4H-carborundum, B at an interstitial site, most favourable atomic arrangement for each defect charge / HSE06 (remark: not checked against measurements) / double donor level (+/2+) above Ev: 1.44 eV / pressure coefficient of the (+2/+1) transition level relative to the valence band maximum: -1 meV/GPa / pressure derivative of the (+2/+1) level depth below the conduction-band minimum: 3 meV/GPa
ferroelectric LiNbO3 (R3c), W on Li's site / G₀W₀@r2SCAN + r2SCAN relaxation energies (remark: spin-orbit coupling matters here, and is left out; less sure for a partly filled d or f shell; an unsure finite-size correction; the host's gap is unsure; not converged with the cell's size; not checked against measurements) / transition level (4+/5+) above Ev: 3.49 eV
Ru substituting for S in free-standing monolayer 2H-WS₂ / HSE06 (remark: such values missed their lab check) / donor level (0/+) above Ev: 0.29 eV / donor ionization energy (0/+): 2.07 eV / (+1/0) transition level referenced to vacuum: -5.83 eV / acceptor ionization energy (−/0): 2.20 eV / acceptor level (−/0) below Ec: 0.16 eV / (0/-1) transition level referenced to vacuum: -3.91 eV
ScAl7N8 (Cm), interstitial Ta, an ordered alloy / DD-RSH-CAM (remark: a lower state may be missing; spin-orbit coupling matters here, and is left out; less sure for a partly filled d or f shell; this method missed its lab check) / transition level (3+/4+) above Ev: 2.32 eV / transition level (3+/4+) below Ec: 3.70 eV / triple donor level (2+/3+) above Ev: 3.32 eV / triple donor level (2+/3+) below Ec: 2.69 eV / double donor level (+/2+) above Ev: 4.05 eV / double donor level (+/2+) below Ec: 1.96 eV
Zr on Hf's site in free-standing monolayer 1T-HfS2 / r2SCAN+rVV10 with spin–orbit coupling (remark: such values missed their lab check) / transition level (0/2+) above Ev: -0.76 eV / transition level (0/2+) below Ec: 2.33 eV / (+2/0) transition level referenced to vacuum: -7.40 eV
zirconium(IV) oxide (ZrO₂) (P4₂/nmc), substitutional C on the Zr site / HSE06 (remark: the host's gap may be too narrow) / transition level (2+/4+) above Ev: 1.54 eV / transition level (2+/4+) below Ec: 4.19 eV / transition level (0/2+) above Ev: 1.85 eV / transition level (0/2+) below Ec: 3.88 eV / transition level (4−/0) above Ev: 4.53 eV / transition level (4−/0) below Ec: 1.21 eV
wurtzite beryllium monoxide, substitutional Ni on the Be site / DD-RSH-CAM (remark: less sure for a partly filled d or f shell; the carriers may be the host's own; a charge may not be stable; the host's gap may be too wide; this method missed its lab check) / double donor level (+/2+) above Ev: 0.80 eV / double donor level (+/2+) below Ec: 10.87 eV
diarsenic triselenide (As₂Se₃) (C2/m), W at an interstitial site / G₀W₀@r2SCAN + r2SCAN+rVV10 relaxation energies (remark: a lower state may be missing; spin-orbit coupling matters here, and is left out; less sure for a partly filled d or f shell; a charge may not be stable; an unsure finite-size correction; not converged with the cell's size; not checked against measurements) / transition level (4+/5+) above Ev: -0.04 eV
zinc-blende BP (F-43m), interstitial Na / HSE06 + a hydrogenic model with r2SCAN's band mass (remark: a lower state may be missing; this method missed its lab check) / donor level (0/+) above Ev: 1.91 eV / donor ionization energy (0/+): 0.06 eV
CuAu-I Ga₀.₅Al₀.₅As, substitutional Bi on the Ga site, atomically ordered alloy / r2SCAN with HSE06 band edges (remark: spin-orbit coupling matters here, and is left out; a charge may not be stable) / double donor level (+/2+) above Ev: 0.30 eV / double donor level (+/2+) below Ec: 1.55 eV
rhombohedral barium metatitanate, substitutional As on the O site / G₀W₀@r2SCAN + r2SCAN relaxation energies (remark: the host's gap is unsure; not converged with the cell's size; not checked against measurements) / acceptor ionization energy (−/0): 2.68 eV
B-diniobium pentoxide (C2/c), substitutional Ge on the Nb site / HSE06 (remark: a charge may not be stable; the host's gap is unsure; not checked against measurements) / donor level (0/+) above Ev: 0.99 eV / donor ionization energy (0/+): 3.18 eV / acceptor ionization energy (−/0): 1.16 eV / acceptor level (−/0) below Ec: 3.01 eV